First-principles data

| Formula | Space group | Case | Theory | Formation energy per atom [eV/atom] | experiment |
|---|---|---|---|---|---|
| hexagonal CsTaS<sub>3</sub> | P6<sub>3</sub>/mmc | - | r²SCAN+rVV10 | -1.3 | - |
| tetragonal Ag<sub>6</sub>GeO<sub>4</sub>(SO<sub>4</sub>) | I4<sub>1</sub>/amd | - | r²SCAN+rVV10 | -0.9 | - |
| orthorhombic TaMo<sub>2</sub>S<sub>6</sub> | Cmcm | - | r2SCAN | -1.0 | - |
| AlReO4 | I-4m2 | - | r2SCAN | -2.2 | - |
| cubic NiO<sub>2</sub> | Fd-3m | - | r²SCAN+U+rVV10 | -0.7 | - |
| cubic MgAl<sub>3</sub> | Pm-3m | - | r2SCAN | 0.0 | - |
| HoCo3O6 | C2/m | - | r2SCAN | -2.0 | - |
| monoclinic NbOF<sub>3</sub> | Cc | - | r2SCAN | -3.2 | - |
| NbO-type WN | - | - | r2SCAN | -0.5 | WN (δ, WC-type, P-6m2): formation enthalpy -24.5 kJ/mol, or -0.127 eV/atom (298 K) |
| hexagonal WMoSe<sub>2</sub>S<sub>2</sub> | P-6m2 | - | HSE06+D3 | -0.8 | - |
| tetragonal Mg<sub>2</sub>HfIr<sub>2</sub>Ag | P4/mmm | - | r2SCAN | -0.7 | - |
| cubic Ba<sub>2</sub>CdTaO<sub>6</sub> | Fm-3m | - | r²SCAN+D3 | -2.7 | - |
| rhombohedral MgAl<sub>2</sub>GeO<sub>6</sub> | R3 | - | r²SCAN+U | -2.9 | - |
| monoclinic HfO2 | P21/c | - | r2SCAN | -3.8 | formation enthalpy -1144.7 kJ/mol, or -3.9547 eV/atom (monoclinic, 298 K) |
| Ba3Hf4Ta4O21 | P3c1 | - | r2SCAN | -3.5 | - |
| hexagonal CaCuZnAl<sub>3</sub> | P-6m2 | - | r2SCAN | -0.3 | - |
| pre-perovskite PbTiO<sub>3</sub> | I4/m | - | HSE06 | -2.4 | PbTiO3 (macedonite, P4mm): formation enthalpy -1198.7 kJ/mol (298.15 K) |
| tetragonal Pd<sub>7</sub>S<sub>8</sub> | P-4 | - | r2SCAN | -0.3 | - |
| ZnRh2Te4 | Fd-3m | - | r²SCAN+rVV10 | -0.4 | - |
| Si2OS3 | R-3 | - | r²SCAN+rVV10 | -1.3 | - |
| triclinic K<sub>3</sub>NaMgP<sub>14</sub> | P1 | non-spin-polarized | r2SCAN | -0.4 | - |
| tetragonal Pb<sub>2</sub>FeTaO<sub>6</sub> | I4mm | - | r²SCAN+U | -2.1 | - |
| ZnGa2GeAs4 | I-42m | - | HSE06+D3 | -0.3 | - |
| monoclinic Sc<sub>3</sub>S<sub>4</sub> | C2/m | - | r²SCAN+rVV10 | -2.2 | - |